Computed values

formula; space group; functional; remark; ΔEf [eV/atom]
ordered Cd₀.₅Zn₀.₅Se₀.₇₅Te₀.₂₅; C2; WC; doubtful: it includes the strain energy of another functional's geometry; -0.54
ordered LaGe₀.₅Si₀.₅; Pmc2₁; r2SCAN+SOC; -; -0.86
LiRhGa2; Fm-3m; SG4; -; -0.57
Mo₃Nb₂Ta; Amm2; PET-MAD-S 1.6 (machine-learned potential); -; -0.07